ωB97M-V//ωB97X-D3(BJ) run on gas-phase dissociation TeMe(NiPr2)⁺ → TeMe + NiPr2⁺ (rearranged) (remark: not checked against measurements; the ion is at best metastable) finished: ΔE of dissociation at 0 K = -0.67 eV
ωB97M-V//ωB97X-D3(BJ) run on the gas-phase dissociation MoF5(hmds)⁺ → MoF4(hmds)⁺ + F, hmds: bis(trimethylsilyl)amido (remark: not checked against measurements; the ion is at best metastable) finished: ΔE of dissociation at 0 K = 1.43 eV